[HSE06 on r²SCAN geometries] antimony-doped SiGe (F-43m) with a dopant concentration of 8.7×10²⁰ atoms/cm³ (3.7% of the germanium replaced), periodically doped ordered alloy, neutral impurities, r2SCAN cell parameters from before doping, excluding SOC (remark: not checked against measurements): Fermi level above the conduction band edge (undoped host with as many electrons in rigid bands) = 0.269 eV, density of states at the Fermi level (undoped host with as many electrons in rigid bands) = 5.2e+21 per eV per cm³
[LAK on r²SCAN geometries] SiGe (F-43m) with Bi on 3.12% of the Si sites (7.3×10²⁰ cm⁻³), ordered alloy, periodic array of neutral dopants, at the undoped r2SCAN lattice, no spin-orbit coupling (remark: not checked against measurements): Fermi level above the conduction band edge (undoped host with as many electrons in jellium) = 0.226 eV
[TASK on r²SCAN geometries] P-substituted 4H-SiC (P63mc, 6.25% of Si atoms replaced, dopant density 3.0×10²¹ cm⁻³), periodic neutral impurity centers of 3m symmetry, pseudo-cubic site with a first shell of 4 C, pristine r2SCAN lattice vectors, non-SOC calculation (remark: not checked against measurements; another form is close in energy, and other methods may prefer it; the Fermi level is uncertain): Fermi level above the conduction band edge = 0.457 eV
[HSE06 on r²SCAN geometries] Si3Ge (P-4m2 phase) in which phosphorus substitutes for 3.12% of the germanium (3.8×10²⁰ P atoms per cubic centimeter), periodically doped ordered alloy, neutral impurities, r2SCAN cell parameters from before doping, excluding SOC (remark: not checked against measurements; the sampled k-points may miss some valleys): Fermi level above the conduction band edge (undoped host with as many electrons in jellium) = 0.301 eV
[r2SCAN meta-GGA] InGaZnO4 (R3m) with [Zr_In] = 7.7×10²⁰ cm⁻³ (6.25% of all In sites), crystal with separate Ga and Zn layers, neutral dopants in a periodic supercell, undoped r2SCAN lattice parameters, without SOC (remark: not checked against measurements): Fermi level above the conduction band edge (undoped host with as many electrons in jellium) = 1.003 eV
[HSE06 on r²SCAN geometries] F-43m InAs with [Si_In] = 1.1×10²¹ cm⁻³ (6.25% of In sites), periodic dopant array, charge state q = 0, cell fixed to the undoped r2SCAN+rVV10 lattice, no SOC (remark: not checked against measurements; the sampled k-points may miss some valleys): Fermi level above the conduction band edge = 1.490 eV
[r2SCAN meta-GGA] As-doped 4H-SiC (P6₃mc, 1.56% of Si sites substituted, 7.6×10²⁰ cm⁻³), periodic neutral impurity centers of 3m symmetry, pseudo-cubic site with a first shell of 4 C, pristine r2SCAN lattice vectors, non-SOC calculation (remark: not checked against measurements; another form is close in energy, and other methods may prefer it): Fermi level above the conduction band edge (undoped host with as many electrons in rigid bands) = 0.290 eV, density of states at the Fermi level (undoped host with as many electrons in rigid bands) = 5.7e+21 per eV per cm³
[r2SCAN meta-GGA] bismuth-doped SiGe (F-43m) with a dopant concentration of 8.7×10²⁰ atoms/cm³ (3.7% of the germanium replaced), periodically doped ordered alloy, neutral impurities, r2SCAN cell parameters from before doping, excluding SOC (remark: not checked against measurements): Fermi level above the conduction band edge (undoped host with as many electrons in rigid bands) = 0.260 eV, density of states at the Fermi level (undoped host with as many electrons in rigid bands) = 5.3e+21 per eV per cm³
[TASK on r²SCAN geometries] InGaZnO4 (R3m) with Sb on 6.25% of the Zn sites (7.7×10²⁰ cm⁻³), crystal with Ga and Zn in separate layers, periodic array of neutral dopants, at the undoped r2SCAN lattice, site symmetry m, no spin-orbit coupling (remark: not checked against measurements): Fermi level above the conduction band edge (undoped host with as many electrons in jellium) = 0.925 eV
[HSE06 on r²SCAN geometries] heavily doped Si (Fd-3m) with Bi substituting for 0.781% of the host atoms (3.9×10²⁰ cm⁻³), regularly spaced neutral dopants, constrained to the pristine r2SCAN cell, no SO coupling (remark: not checked against measurements): Fermi level above the conduction band edge (undoped host with as many electrons in jellium) = 0.167 eV
[TASK on r²SCAN geometries] F-43m SiGe with [P_Si] = 1.5×10²¹ cm⁻³ (6.25% of Si sites), periodically doped ordered alloy, neutral impurities, r2SCAN cell parameters from before doping, excluding SOC (remark: not checked against measurements; the sampled k-points may miss some valleys): Fermi level above the conduction band edge (undoped host with as many electrons in jellium) = 0.376 eV
[LAK on r²SCAN geometries] 4H-SiC (P63mc) with As on 2.78% of the Si sites (1.3×10²¹ cm⁻³), periodic array of neutral dopants, site beside 4 C (quasi-cubic), at the undoped r2SCAN lattice, site symmetry 3m, no spin-orbit coupling (remark: not checked against measurements; another form is close in energy, and other methods may prefer it): Fermi level above the conduction band edge (undoped host with as many electrons in rigid bands) = 0.370 eV, density of states at the Fermi level (undoped host with as many electrons in rigid bands) = 7.9e+21 per eV per cm³
[LAK on r²SCAN geometries] silicon-doped R3m InGaZnO4 with a dopant concentration of 3.1×10²¹ cm⁻³ (25% of the gallium sites), crystal with separate Ga and Zn layers, neutral dopants in a periodic supercell, undoped r2SCAN lattice parameters, without SOC (remark: not checked against measurements): Fermi level above the conduction band edge (undoped host with as many electrons in jellium) = 1.961 eV
[LAK on r²SCAN geometries] Si (Fd-3m) with As on 0.781% of the Si sites (3.9×10²⁰ cm⁻³), periodic array of neutral dopants, at the undoped r2SCAN lattice, no spin-orbit coupling (remark: not checked against measurements): Fermi level above the conduction band edge = 0.151 eV
[r2SCAN meta-GGA] SnO2 (P42/mnm) at a substitutional Cl doping level of 8.6×10²⁰/cm³ (1.56% of O positions), periodic dopants (q = 0, site sym. mm2), undoped r2SCAN cell, w/o SOC (remark: not checked against measurements; another form is close in energy, and other methods may prefer it): Fermi level above the conduction band edge (undoped host with as many electrons in jellium) = 1.117 eV
[HSE06 on r²SCAN geometries] tungsten-doped R3m InGaZnO4 with a dopant concentration of 3.1×10²¹ cm⁻³ (25% of the gallium sites), crystalline, Ga and Zn in distinct layers, ordered neutral dopants, lattice constants fixed at pristine r2SCAN values, dopant site symmetry m, SOC neglected (remark: not checked against measurements; another form is close in energy, and other methods may prefer it; dopant states pin the Fermi level, so the carrier count is an estimate): Fermi level above the conduction band edge (undoped host with as many electrons in rigid bands) = 0.651 eV, density of states at the Fermi level (undoped host with as many electrons in rigid bands) = 9.8e+20 per eV per cm³
[HSE06 on r²SCAN geometries] In2O3 (Ia-3) at a substitutional Zr doping level of 1.9×10²¹/cm³ (6.25% of In positions), neutral impurity under periodic boundary conditions, site surrounded by 6 O, site-symmetry group 2, cell held at the undoped r2SCAN lattice, without spin-orbit coupling (remark: not checked against measurements; another form is close in energy, and other methods may prefer it): Fermi level above the conduction band edge (undoped host with as many electrons in rigid bands) = 1.708 eV, density of states at the Fermi level (undoped host with as many electrons in rigid bands) = 2.3e+21 per eV per cm³
[r2SCAN meta-GGA] β-Ga2O3 (C2/m) with F on 1.67% of the O sites (9.5×10²⁰ cm⁻³), periodic array of neutral dopants, site beside 3 Ga (1 of them tetrahedral), at the undoped r2SCAN lattice, site symmetry m, no spin-orbit coupling (remark: not checked against measurements; another form is close in energy, and other methods may prefer it): Fermi level above the conduction band edge (undoped host with as many electrons in jellium) = 1.046 eV
[TASK on r²SCAN geometries] 3C polytype of SiC (F-43m) with tellurium substituting for 6.25% of the silicon at a dopant density of 3.0×10²¹ cm⁻³, regularly spaced neutral dopants, constrained to the pristine r2SCAN cell, no SO coupling (remark: not checked against measurements; the Fermi level is uncertain): Fermi level above the conduction band edge = 1.427 eV
[LAK on r²SCAN geometries] InGaZnO4 (R3m) with [Al_Zn] = 7.7×10²⁰ cm⁻³ (6.25% of all Zn sites), crystal with separate Ga and Zn layers, neutral dopants in a periodic supercell, undoped r2SCAN lattice parameters, without SOC (remark: not checked against measurements): Fermi level above the conduction band edge (undoped host with as many electrons in rigid bands) = 0.971 eV, density of states at the Fermi level (undoped host with as many electrons in rigid bands) = 1.5e+21 per eV per cm³
[TASK on r²SCAN geometries] InGaZnO4 (R3m) with Si on 11.1% of the In sites (1.4×10²¹ cm⁻³), crystal with Ga and Zn in separate layers, periodic array of neutral dopants, at the undoped r2SCAN lattice, no spin-orbit coupling (remark: not checked against measurements): Fermi level above the conduction band edge (undoped host with as many electrons in jellium) = 1.262 eV
[HSE06 on r²SCAN geometries] aluminum-doped R3m InGaZnO4 with a dopant concentration of 3.1×10²¹ cm⁻³ (25% of the zinc sites), crystal with separate Ga and Zn layers, neutral dopants in a periodic supercell, undoped r2SCAN lattice parameters, without SOC (remark: not checked against measurements): Fermi level above the conduction band edge (undoped host with as many electrons in rigid bands) = 2.006 eV, density of states at the Fermi level (undoped host with as many electrons in rigid bands) = 3.2e+21 per eV per cm³
[r2SCAN meta-GGA] ZnO (space group P6_3mc) doped with 8.8×10²⁰ cm⁻³ of Hf replacing 2.08% of the Zn atoms, regularly spaced neutral dopants, constrained to the pristine r2SCAN cell, no SO coupling (remark: not checked against measurements): Fermi level above the conduction band edge = 1.451 eV
[LAK on r²SCAN geometries] InGaZnO4 (R3m) with [Ge_In] = 7.7×10²⁰ cm⁻³ (6.25% of all In sites), crystal with separate Ga and Zn layers, neutral dopants in a periodic supercell, undoped r2SCAN lattice parameters, without SOC (remark: not checked against measurements): Fermi level above the conduction band edge (undoped host with as many electrons in jellium) = 0.973 eV